[PBEsol] RuAl (Pm-3m, No. 221), kink in a step parallel to the [1-11] direction on the (110) facet, non-reconstructed vicinal (6 5 -2), kinks 8.6 Å apart, terraces 8.0 Å wide, Al-rich kink (ΔN_Al = +0.5 vs. crystal plus terraces), Ru site with CN = 9 (cutoff 3.09 Å): outward displacement from the bulk site (normal to the vicinal surface) = -0.07 Å, mean change in its bond lengths from the bulk = -1.0 %, centre of its occupied d states (relative to the Fermi level) = -1.82 eV
[PBEsol] Pt (Fm-3m, No. 225), [011] step on the (100) surface, stepped (7 -1 1) face without reconstruction, monolayer steps, 9.7 Å terrace width, mean of the 8-coordinate Pt atoms counting bonds up to 3.32 Å: outward displacement from the bulk site (normal to the vicinal surface) = -0.08 Å, mean change in its bond lengths from the bulk = -1.2 %, centre of its occupied d states (relative to the Fermi level) = -2.67 eV